Task: estimate the r2SCAN meta-GGA result for V3Zn6Al2Ga [C2/m] (at 4 GPa).
Answer: longest center-to-vertex distance in the Ga coordination polyhedron 2.687 Å and (V − V_0)/V_0 -2.781 %